Calculated properties

According to HSE, trigonal Sr2LaAl2NbO9 (P-3m1, No. 164) has a calculated direct band gap of 4.69 eV, a mass density of 5.86 g cm⁻³ and an energy above the convex hull of competing phases of 23 meV/atom.
According to r²SCAN, a (331)-oriented surface of cubic Ra2PbTiO6 (Fm-3m, No. 225) has an ionization potential of 4.69 eV.
According to r²SCAN, calcite-type chromium orthoborate (temperature: 300, grain: 20) has a 4-phonon to total scattering rate ratio for heat-carrying modes (phonon BTE, r2SCAN, 300 K) of 2.4 % and a phonon mean-free-path at a normalised accumulated thermal conductivity of 0.5 at 300 K (Peierls–Boltzmann equation, r²SCAN) of 74.6 nm.
According to r²SCAN, monoclinic Zn2HfTiN4 (Pc, No. 7) has an energy above the convex hull of competing phases of 29 meV/atom.